DFT results

With HSEsol, we obtain for VZn8Si7Sb16 (I-4) (NSP calculation) a density of 5.26 g/cm³.